Simulation summary

Crystal, Symmetry, Case, Theory, E_vac − E_VBM [eV], measured
orthorhombic tridymite (O₂Si), C222₁, "(110) facet, 13.2 Å thick", DFT (PBE), 6.54, O2Si (amorphous): ionisation energy 9.4 eV
monoclinic ordered MoS₁.₅Se₀.₅, C2/m, "2D slab, 2 layers thick", DFT (r2SCAN), 5.82, -
InGaAl2N4, Cm, "(010) surface, 4.9 Å film", PBE0@PBE, 6.52, -
(11-20) wurtzite AlSb surface, -, 8.7 Å thick, PBEsol+D3(BJ), 5.17, AlSb (F-43m): ionisation energy 5.2 eV
(110) zircon-type AsO₄Y surface, -, 5.0 Å thick, DFT (PBEsol), 7.62, -
(010) CdSb-type SbZn surface, -, 7.8 Å thick, DFT (PBE), 4.52, -
(110) anatase O₂Ti surface, I4₁/amd, 6.7 Å thick, BLYP, 6.38, "O2Ti (anatase, I41/amd): ionisation energy 7.3 eV (valence band maximum relative to vacuum)"
CdP₂Si, -, "(11-20) thin film, ca. 8 Å thick, in the ordered crystal's own setting, outermost P sites occupied by Sb", hybrid DFT (HSE06), 5.17, -
cubic diamond (C), -, "(111) facet, 6.2-Å-thick slab passivated with hydrogen", HSE06@PBE, 4.43, -
rhombohedral Bi₂GeTe₄, R-3m, "2D slab, 2 layers thick", DFT (LDA), 5.11, -
GaLiTe₂, -, "(11-20) thin film, ca. 11 Å thick, in the ordered crystal's own setting, outermost Te sites occupied by Se", optB86b-vdW, 5.34, -
(11-20) trigonal ordered CdS₀.₅Se₀.₅ surface, P3m1, 8.4 Å thick, DFT (LDA), 6.06, -
trigonal CuI, P3m1, "2D slab, 3 layers thick", PBE+D3(BJ)+SOC, 4.39, CuI (F-43m): ionisation energy 5.2 eV
rhombohedral InTe, R3m, "2D slab, 1 layer thick", PBE+D3(BJ), 5.47, -
trigonal GaInSSe, P3m1, "2D slab, 2 layers thick", DFT (LDA), 6.01, -
Si2CGe, P3m1, "(11-20) surface, 3.5 Å film", DFT (PBE), 4.52, -